Compound & Case & Theory & Remark & Result \\
\hline
reaction AlH(dmap)* → AlH* + dmap* on Al-terminated θ-CuAl2(001) & dmap: 1-dimethylamino-2-propoxide & optB88-vdW//rev-vdW-DF2 & the same calculation in rev-vdW-DF2 missed its lab check; DFT didn't follow the whole path & activation barrier from the adsorbed reactant 1.15 eV \\
N₂H₄* → NH₂NH* + H* on Rh(111) precovered with 3.0 CH₂CHCH₂/nm² & supercell area of 1.01 nm² & RPBE//rev-vdW-DF2 & not checked against measurements & reaction energy (each species adsorbed separately) -0.10 eV \\
bare Ru(0001) & reaction Ta(NtBu)(NMe2)3 → Ta(NtBu)(NMe2)2* + NMe2* (Ta(NtBu)(NMe2)3 = (tert-butylimido)tris(dimethylamido)tantalum) at a full inhibitor layer of aniline (bound by aniline → C6H6N* + ½ H2; 1.9 per nm²), less one molecule per cell,, 1.57 nm² cell & r²SCAN+rVV10 & - & Bader charge of the reacting Ru atom at the transition state -0.09 e; Bader charge of the reacting Ta atom at the transition state 2.23 e; Bader charge of the reacting N atom at the transition state -1.11 e \\
Hf₀.₅Zr₀.₅O₂, tetragonal, S.G. P42/nmc & on a (011) polar-phase template at -2% epitaxial strain, in its own energetically favored orientation, one Hf₁₆Zr₁₆O₆₄ quasirandom configuration & r²SCAN+rVV10 & - & volume per cation site 32.76 Å³; mean in-plane stress (positive if tensile) -4.9 GPa \\